Simulation summary

PBEsol on HSE06 geometries predicts that S_O in IGZO [#10] (Ga and Zn ordered in rows, charge +1, spin 1/2, on the O site with 2 Ga and 2 Zn at a mean 2.03 Å, about Cs symmetry, nucleus: In with 6 O at 2.12 to 2.26 Å, 3.38 Å from the atom with the most spin) (remark: this charge is never the stable one; the isotropic part lacks core polarization) has a ¹¹⁵In isotropic hyperfine constant of -13.7 MHz and an axial hyperfine parameter b for indium-115 (with A∥ = a + 2b) of -0.26 MHz. DD-PBE0 on HSE06 geometries predicts that V_In in bixbyite indium sesquioxide (charge +1, spin 1, on the In site with 6 O at a mean 2.19 Å, about C1 symmetry, nucleus: In with 6 O at 2.12 to 2.47 Å, 4.17 Å from the atom with the most spin, mean of 2 alike) (remark: a lower, rearranged state exists; the state is in doubt; the isotropic part lacks core polarization) has a ¹¹⁵In isotropic hyperfine constant of -15.6 MHz and an axial hyperfine parameter b for indium-115 (with A∥ = a + 2b) of 0.34 MHz. HSE06 predicts that V_Si-In_Si in silicon (charge -1, spin 1, about D3d symmetry, nucleus: In with 6 Si at 2.83 to 2.85 Å, part of the defect, 2.83 Å from the atom with the most spin) (remark: the isotropic part lacks core polarization) has a ¹¹⁵In isotropic hyperfine constant of -373 MHz and an axial hyperfine parameter b for indium-115 (with A∥ = a + 2b) of 3.47 MHz. HSE06 predicts that V_In in indium(III) phosphide (charge -2, spin 1/2, about C3v symmetry, nucleus: In with 4 P at 2.56 Å, 4.79 Å from the atom with the most spin, mean of 3 alike) (remark: the isotropic part lacks core polarization) has a ¹¹⁵In isotropic hyperfine constant of -13.2 MHz and an axial hyperfine parameter b for indium-115 (with A∥ = a + 2b) of -0.35 MHz.